| crystal | space group | system | method | result |
|---|---|---|---|---|
| Ru2CoCu5 | P3m1, no. 156 | - | PET-OMat-S (machine-learned potential) | average volume per atom 12.4 Å^3/atom |
| C8H6N2O2Te4 | P-1, no. 2 | at 4 GPa | r²SCAN+D3(BJ) | longest H bond length in the first coordination shell 1.091 angstrom; change in cell volume -17.84 % |
| MnCo2Pb | Fm-3m, no. 225 | - | MACE-MPA-0 (machine-learned potential) | bulk modulus 155 GPa |
| TaCoNiGa | P4/nmm, no. 129 | - | DFT (PBEsol) | average volume per atom 12.8 Å^3/atom |
| TiPtGe2 | Pmc21 | - | DFT (r2SCAN) | calculated band-gap energy 0.00 eV |
| SrCoCuZn | R3m, no. 160 | - | MACE-MPA-0 (machine-learned potential) | average volume per atom 20.8 Å^3/atom |
| HfNiGa2 | Cmcm, no. 63 | - | hybrid DFT (HSE06) | calculated band-gap energy 0.00 eV |
| Co2PdSiO4 | Fmm2 | +1.5% biaxial strain in the (001) plane | LDA+U | total magnetic moment per atom 0.75 Bohr magnetons per atom |
| La4NbZrO10 | Amm2, no. 38 | - | DFT (r2SCAN) | density of states within about 0.4 eV of the Fermi energy 0.382 states/eV per atom |
| PbHf2ZrO7 | P2_1/m, no. 11 | - | MACE-MPA-0 (machine-learned potential) | average volume per atom 15.1 Å^3/atom |
| C12H12Cl4AuN2 | P-1, no. 2 | at 0.5 GPa | DFT (r2SCAN) | calculated band-gap energy 0.00 eV |
| Zr2BiSb3 | Fmm2, no. 42 | - | MACE-MPA-0 (machine-learned potential) | G_Hill 21.43 GPa; Hill Young's modulus EH 59.11 GPa; Poisson's ratio (Voigt–Reuss–Hill average) 0.379; polycrystalline P-wave velocity 3.640 km s⁻¹; polycrystalline transverse sound velocity 1.606 km s⁻¹; Debye temperature from elastic wave velocities 184.1 K |